According to r²SCAN+rVV10, a Cl atom (bonded to Ta; Cl-Ta 2.33 Å) of intact adsorbed TaCl5 on am-Al2O3 with a surface F concentration of 7.2 at./nm² (coverage 0.90 per nm²) (remark: one small patch, and a learned potential made the glass; the surface is metastable, as it has a lower form; a bond of the surface opens) has a vertical distance above the highest heavy atom of the adsorbate-free surface of 1.2 Å.
According to r²SCAN+rVV10, an O atom (in C5O5W; bonded to C; O-C 1.14 Å) of reacted W(CO)6 (split into C5O5W (on Si) and CO (on Si)) on bare Si(100), with buckled dimers (p(2×2)) (coverage 0.85 per nm²) (remark: other products may be lower) has a vertical distance above the highest heavy atom of the adsorbate-free surface of 3.6 Å.
At the r²SCAN+rVV10 level, an N atom (in C16H41HfN4; bonded to 2 C and Hf; N-C 1.45 to 1.46 Å, N-Hf 2.03 Å; one of 2 alike) of reacted Hf(NEt2)4 (turned into C16H41HfN4 (with H from the slab, on O)) on (101) surface of α-cristobalite SiO2 with a single-silanol density of 4.9 nm⁻² (coverage 0.61 per nm²) (remark: other products may be lower) shows a vertical distance above the highest heavy atom of the adsorbate-free surface of 2.0 Å.
According to r²SCAN+rVV10, a C atom (bonded to 3 F and C; C-F 1.33 to 1.37 Å, C-C 1.50 Å) of intact adsorbed hexafluoroacetylacetone (enol) on clean Ru(0001) surface (coverage 0.99 per nm²) has a vertical distance above the highest heavy atom of the adsorbate-free surface of 2.9 Å.